First-principles data

Na7O2(PO4) (space group Cm)
functional: PBEsol
formation energy per atom: -1.76 eV/atom

Sc3CuO6 (space group #2)
functional: r²SCAN
formation energy per atom: -2.97 eV/atom